Calculated properties

| compound | case | functional | remark | nuclear quadrupole coupling constant C_Q of ⁶⁷Zn [MHz] |
|---|---|---|---|---|
| amorphous oxide of Ga and Zn in the atomic ratio 1:5 | Zn atom (bonded to 4 O at 1.90 to 2.34 Å), defect-free, quenched sample 4 | LAK on r2SCAN geometries | such values missed their lab check; a learned potential made the glass | 23.2 |
| amorphous In-Zn oxide (In:Zn = 1:2) | Zn atom (bonded to 4 O at 1.95 to 2.03 Å) (the lower in coupling of 2 such), defect-free, quenched sample 3 | r2SCAN with semicore states | such values missed their lab check; a learned potential made the glass | 15.1 |